At the r2SCAN+SOC level, Hf<sub>6</sub>PtAl<sub>2</sub> (P-62m, hexagonal) (under biaxial strain of -3% in the (11-20) plane) shows a density of states within about 0.2 eV of the Fermi energy of 0.727 states/eV per atom, an E(ε) − E(0) of 27.63 meV/atom and a ⟨σ<sub>∥</sub>⟩ (tension positive) of -7.580 GPa.

At the r²SCAN level, Al<sub>2</sub>PSb (Pmc2<sub>1</sub>, orthorhombic) (+1.2% uniaxial deformation along [001]) (remark: without LO-TO splitting) shows a maximum zone-center phonon frequency (no LO-TO splitting) of 412 1/cm.

At the LDA level, Mg<sub>2</sub>TiGa (P4/mmm, tetragonal) shows a volume of 17.2 Å³/atom.

At the GGA-PBEsol level, VRh<sub>2</sub>Ir (Ama2, orthorhombic) shows a density of states within about 0.2 eV of the Fermi energy of 0.531 states/eV per atom, a Voigt–Reuss–Hill shear modulus of 169.6 GPa, a VRH Young's modulus of 430.4 GPa, a ν<sub>VRH</sub> of 0.269, a polycrystalline longitudinal elastic wave velocity v<sub>l</sub> of 6.195 km s⁻¹ and a v<sub>t</sub> (polycrystal) of 3.485 km s⁻¹.